{"formula": "NaLi2S3", "sg": "Amm2", "xc": "GGA-PBE", "remark": "doubtful: it includes the strain energy of another functional's geometry", "energy of mixing from NaS and LiS in the P-62m structure [meV/atom]": 36.57}